Simulation summary

Compound & Symmetry & Functional & me* [m_e] \\
\hline
Y6Ge3S14 & P3 & DFT-r2SCAN & 0.96 \\
Gd3AlO6 & Cmc21 & DFT-r2SCAN & 2.90 \\
Cs2Li2P2Se6 & C2/m & r2SCAN+rVV10 & 0.57 \\
NaCaAlF6·H2O & C2/c & DFT-r2SCAN & 0.56 \\
KCe2I6 & P-31m & r2SCAN+U & 26.00 \\
KCePo2 & R-3m & r2SCAN+rVV10 & 19.00 \\
K2OsBr4Cl2 & C2/m & r2SCAN+rVV10 & 8.50 \\
KMgAlBr6 & P-31c & r2SCAN+rVV10 & 0.55 \\
Ba2Ca2BiAsO & I4mm & r2SCAN+rVV10 & 0.22 \\
Tl2InAlF6 & R-3 & DFT-r2SCAN & 0.58 \\
BeGeN2 & Pna21 & DFT-r2SCAN & 0.37 \\
dolomite-type SrMg(CO3)2 & - & DFT-r2SCAN & 1.50 \\
NaBaAlS3 & Pnma & DFT-r2SCAN & 0.66 \\
Cs2RbNbTe4 & I-42m & r2SCAN+rVV10 & 0.94 \\
LaMoBO6 & P21 & DFT-r2SCAN & 6.40 \\
C14H11N3O2S & P-1 & r2SCAN+rVV10 & 5.90 \\